DFT results

With HSEsol, we obtain for Rb2P2S6 (Immm) a total magnetic moment per atom of 0.0 Bohr magnetons per atom.
Calculations on Ru5W2B3 (Cmc21, no. 36) with r2SCAN yield a total magnetic moment per atom of 0.0 Bohr magnetons per atom.
With r2SCAN, we obtain for CaCu5-type LaNi5 (P6/mmm) a total magnetic moment per atom of 0.3 Bohr magnetons per atom.
Calculations on ordered Cs0.5Rb0.5Au (P4/mmm, no. 123) with PBE yield a total magnetic moment per atom of 0.0 Bohr magnetons per atom.